DFT results

* Cu6NbVTe8 (P-42m), v_Nb center: r2SCAN+rVV10 with HSE06 band edges (remark: further charges may be stable) unpaired-electron count n_unp at a net charge of +1 0.00, unpaired-electron count n_unp at a net charge of 0 1, unpaired-electron count n_unp at a net charge of -1 2, unpaired-electron count n_unp at a net charge of -2 3
* Rh2WO6 (P42/mnm), (110) surface, ending in O (out of 3 O) over 2 O (out of 3 O) and Rh4W2O6: r²SCAN outward relaxation of surface O atoms relative to the slab center 0.03 angstrom
* GaPSeS3 (P1), H_i center: r2SCAN with HSE06 band edges (remark: further charges may be stable) (+/-) transition level above the valence band 1.78 eV, (+/-) transition level below the conduction band 1.35 eV
* burpalite (Na2CaZrSi2O7F2), self-trapped electron polaron: r²SCAN polaron stabilization energy 1.04 eV, trap level below the conduction band edge 2.40 eV, lattice distortion energy 1.36 eV, hopping energy barrier E_hop 0.41 eV